HSE06 predicts that a pair made of B incorporated on the C sublattice and S incorporated on the C sublattice in 4H-SiC (No. 186) (4H polytype, charge 0, spin 1/2, on the hexagonal site of C and the quasi-cubic site of C, about C1 symmetry, nucleus: Si with 4 C at 1.88 to 1.90 Å, 2.73 Å from the atom with the most spin) (remark: probably depends on the cell's size; the isotropic part lacks core polarization) has a principal ²⁹Si hyperfine value (smallest in size) of 0.41 MHz, a principal ²⁹Si hyperfine value (middle in size) of 7.12 MHz and a principal ²⁹Si hyperfine value (largest in size) of 7.53 MHz.